DFT results

Calculations on H2 adsorbed on Ir(111) precovered with 7.8 CH per nm² (1.03 nm² cell) with r2SCAN+rVV10//rev-vdW-DF2 (remark: the same calculation in rev-vdW-DF2 missed its lab check on clean surfaces) yield an adsorption energy (negative if bound) of -0.15 eV and a change in adsorption energy from the clean surface (positive if weaker) of -0.10 eV.
Calculations on SiCl$_{3}$CH$_{3}$ on W(110) with optB88-vdW//rev-vdW-DF2 (remark: the same calculation in rev-vdW-DF2 missed its lab check) yield an adsorption energy (negative if bound) of -0.69 eV and a formation energy (against CH4(g), SiH4(g), HCl(g) and H2(g)) of -3.15 eV.
Calculations on EtCpH adsorbed on Ru(0001) (EtCpH: 1-ethylcyclopentadiene) with RPBE//rev-vdW-DF2 (remark: the same calculation in rev-vdW-DF2 missed its lab check) yield an adsorption energy (negative if bound) of -0.53 eV and a formation energy (against CH4(g) and H2(g)) of 7.42 eV.
Calculations on Me2AlCl on bare Ni(100) (non-dissociative adsorption, θ = 1.04 nm⁻²) with rev-vdW-DF2 (remark: the same calculation in r2SCAN+rVV10 missed its lab check; counts from the monomer, though the vapour can be largely dimers; at best metastable, as a reacted form is lower in r2SCAN+rVV10) yield an adsorption energy (negative if bound) of -1.79 eV.